Calculated properties

Calculations on SiGe$_{2}$N$_{4}$ in Imma with PBEsol yield an E$_{mix}$ (ref. Si$_{3}$N$_{4}$ and Ge$_{3}$N$_{4}$, both Fd$\bar{3}$m) of -2.068 meV/atom.